At the PBEsol ΔSCF on r2SCAN+rVV10 geometries level, a surface Zr atom (bonded to 6 O, and to O of the adsorbate; 1.3 Å below the adsorbate-free surface's top heavy atom; one of 2 alike) beside reacted HCOOH (split into CHO2 (on Zr) and H (on O)) on clean m-ZrO<sub>2</sub>(-111) (coverage 0.75 per nm²) (remark: its lab check passed, but had no case like this; other products may be lower; less sure for a transition metal in a compound) shows a core-level Zr 3d5/2 binding-energy shift (relative to the substrate's own line) of 0.07 eV.